At the PBEsol level, copper(I) oxide (Pn3̄m, #224) (at 10 GPa) shows a calculated bandgap of 0.72 eV. Measurements on Cu2O (Pn-3m) at ambient pressure find a band gap of 2.2 eV (0 K).